Computed values

Calculations on Ti2Pt2Cu2InAl (P-4m2) with HISS yield a density of states within about 0.4 eV of the Fermi level of 0.254 states/eV per atom.
With rVV10, we obtain for Bi substituting for Se (BiSe) (site 5 of 7) in Hf<sub>2</sub>Ta<sub>2</sub>Se<sub>7</sub>Te (#6) (on 1 of 14 sublattice sites) a density of states within about 0.4 eV of the Fermi level of 0.470 states/eV per atom.
Calculations on Mn substituting for Ir in Sr2CaLaIr (P4/mmm) (1 in 6) with vdW-DF-C09 yield a density of states within about 0.4 eV of the Fermi level of 0.813 states/eV per atom, a spin polarisation near the Fermi level of -7.06 %, a net spin moment of the cell of 2.886 μB and a largest spin moment on one atom of 3.424 μB.
Calculations on HfCr3 (C2/m) with mBEEF yield a density of states within about 0.4 eV of the Fermi level of 0.800 states/eV per atom.
Calculations on Ca3Sb2P (P63) with GGA-PBEsol yield a density of states within about 0.4 eV of the Fermi level of 0.185 states/eV per atom and an energy of mixing from CaP and CaSb in the P-62m structure of 59.10 meV/atom.
With GGA-PBEsol, we obtain for a neutral missing Fe atom (VFe) (site 3 of 6) in MnFe<sub>14</sub>Ga (#65) (32-atom supercell) a density of states within about 0.4 eV of the Fermi level of 1.030 states/eV per atom, a spin polarisation near the Fermi level of 24.31 %, a net spin moment of the cell of 59.3 μB and a largest spin moment on one atom of 2.257 μB.
Calculations on Sb substituting for Pd (SbPd) (site 2 of 2) in Pd<sub>2</sub>Al (#62) (on 1 of 16 sublattice sites) with HISS yield a density of states within about 0.4 eV of the Fermi level of 0.177 states/eV per atom.
With LDA, we obtain for a neutral missing O atom (VO) in Zr<sub>6</sub>C<sub>3</sub>O<sub>2</sub> (#12) (33-atom supercell) a density of states within about 0.4 eV of the Fermi level of 0.336 states/eV per atom.
Calculations on Hf substituting for Ta (HfTa) in Ta<sub>2</sub>W<sub>2</sub>MoN<sub>5</sub> (#187) (on 1 of 8 sublattice sites) with r²SCAN (remark: doubtful: the cells may differ in a second way, such as a distortion that only some of them made, so their differences needn't come from the stated change) yield a density of states within about 0.4 eV of the Fermi level of 0.281 states/eV per atom.
Calculations on La<sub>5</sub>Ru<sub>2</sub>Zn (#69) with MS-PBEl yield a density of states within about 0.4 eV of the Fermi level of 0.922 states/eV per atom.
Calculations on a neutral missing Pt atom (VPt) (4-fold site) in Sr<sub>2</sub>Pt<sub>3</sub>PdAl<sub>4</sub> (#115) (30-atom supercell) with r²SCAN yield a density of states within about 0.4 eV of the Fermi level of 0.453 states/eV per atom.
Calculations on a neutral O vacancy (next to 2 V) in Sr3HfV2O9 (P-3m1) (30-atom cell) with r²SCAN yield a density of states within about 0.4 eV of the Fermi level of 0.256 states/eV per atom, a spin polarisation near the Fermi level of 99.58 %, a net spin moment of the cell of 6 μB and a largest spin moment on one atom of 1.230 μB.
Calculations on L12 AuCu<sub>3</sub> (#221) with GGA-PBEsol yield a density of states within about 0.4 eV of the Fermi level of 0.289 states/eV per atom.
Calculations on a neutral missing Ca atom (VCa) in Ca<sub>2</sub>MgPt<sub>4</sub>Al<sub>3</sub> (#115) (40-atom supercell) with HSE yield a density of states within about 0.4 eV of the Fermi level of 0.299 states/eV per atom.
With r2SCAN+SOC, we obtain for Ta substituting for Zr (TaZr) (site 3 of 3) in HfZr<sub>5</sub>In<sub>6</sub> (#71) (on 1 of 15 sublattice sites) a density of states within about 0.4 eV of the Fermi level of 0.579 states/eV per atom.
Calculations on a neutral Au-on-Ni antisite defect (AuNi) in Ni<sub>4</sub>AuS<sub>8</sub> (#216) (26-atom supercell) with GGA-PBEsol yield a density of states within about 0.4 eV of the Fermi level of 0.560 states/eV per atom.
Calculations on a neutral Mn-on-vanadium antisite defect (Mn<sub>V</sub>) (next to 1 Cr, 4 Mn and 9 V) in V<sub>4</sub>CrMn (#123) (24-atom supercell) with mBEEF yield a density of states within about 0.4 eV of the Fermi level of 0.822 states/eV per atom.
Calculations on Cd substituting for In (CdIn) in ScZr<sub>9</sub>In<sub>2</sub> (#123) (on 1 of 8 sublattice sites) with GGA-PBEsol yield a density of states within about 0.4 eV of the Fermi level of 1.084 states/eV per atom.
Calculations on a neutral missing Ca atom (VCa) (14-fold site) in Ca<sub>3</sub>Au<sub>4</sub>Sn (#166) (32-atom supercell) with r2SCAN+SOC yield a density of states within about 0.4 eV of the Fermi level of 0.351 states/eV per atom.
With r²SCAN, we obtain for a neutral C interstitial (C<sub>i</sub>) in Nb<sub>10</sub>Si<sub>6</sub>C (#162) (34-atom supercell) a density of states within about 0.4 eV of the Fermi level of 0.461 states/eV per atom.
With r²SCAN, we obtain for Cu3Au2Sn (C2) a density of states within about 0.4 eV of the Fermi level of 0.263 states/eV per atom.
Calculations on Ba<sub>2</sub>Mg<sub>6</sub>Ga<sub>3</sub> (#157) with v2-sregTM yield a density of states within about 0.4 eV of the Fermi level of 0.675 states/eV per atom.
Calculations on neutral V_Rh in Ca2RhGeSn (C2/m, #12) (30-atom cell) with BLYP yield a density of states within about 0.4 eV of the Fermi level of 0.514 states/eV per atom.
With r2SCAN+D3(BJ)-ATM, we obtain for O substituting for N (ON) in Ti<sub>4</sub>MoC<sub>4</sub>N (#166) (on 1 of 4 sublattice sites) a density of states within about 0.4 eV of the Fermi level of 0.349 states/eV per atom.